crystal, symmetry, method, remark, result
lanthanum iridium silicide (La₄IrSi), "P2₁/m, No. 11", r²SCAN, -, Vzz(Si) -1.77 ×10²¹ V/m²; ηQ(Si) 0.18
Zr₃TiRu₄ intermetallic, "Pmmm, No. 47", r²SCAN, "metallic, and in good metals electrons carry most of the heat", Pugh's ratio B/G 2.13; longitudinal speed of sound 5.96 km s⁻¹; shear wave velocity 3.20 km s⁻¹; average acoustic velocity 3.57 km s⁻¹; Debye temperature 417 K; minimum lattice thermal conductivity 1.1 W/m·K
Ag₂HgSeCl₂, "Cmc2₁, No. 36", r²SCAN+rVV10 shifted to the HSE06 gap, -, "calculated E_onset − Eg 0.43 eV; E_onset (direct absorption, α = 10/μm) 3.55 eV; coefficient of direct absorption for 589 nm light 0.00 per μm; η_max of an ideal 0.5 μm thick solar cell (direct transitions only) 7.1 %"
sodium indium protactinium telluride (NaIn₂PaTe₄), "P2/m, No. 10", r²SCAN+rVV10, -, volume per atom 32.6 A^3/atom
chromium titanium oxide (Cr₂Ti₆O₁₅), "P1̄, No. 2", r²SCAN+U, -, electron effective mass mn* (density of states) 4.2 m_e; effective density of states in the conduction band at 300 K 2.2e+20 per cm³; ΔE to next CB (same spin) 0.00 eV; hole eff. mass 26 m_e; density-of-states mass md* for holes 9.7 m_e; VB effective density of states at 300 K 7.6e+20 per cm³
Ag₂Au₃In intermetallic, "Pmmn, No. 59", r²SCAN, -, volume per atom 18.0 A^3/atom
cobalt iron aluminum oxide (CoFeAlO₄), "P4₁, No. 76", HSE06, -, calculated direct band gap 2.55 eV
Li₃Ge₃P₇, "P2₁/m, No. 11", r²SCAN shifted to the HSE06 gap, -, "calculated E_onset − Eg 0.57 eV; E_onset (direct absorption, α = 10/μm) 2.62 eV; coefficient of direct absorption for 589 nm light 2.6 per μm; η_max of an ideal 0.5 μm thick solar cell (direct transitions only) 18.0 %"
lanthanum manganese germanide (LaMnGe₂), "Cmcm, No. 63", r²SCAN + spin-orbit coupling, -, anisotropy constant K 0.69 MJ/m³; E_MAE 0.37 meV per magnetic atom
Zn(NO3)2, Pa-3, r²SCAN, -, calculated direct band gap 4.03 eV
CuZnP, C2, r²SCAN, -, Im ε_inter at ħω = 3 eV 23; Im ε_inter at ħω = 5 eV 11
ZnCr₂GeO₆, "R3, No. 146", r²SCAN+U, -, B0 218 GPa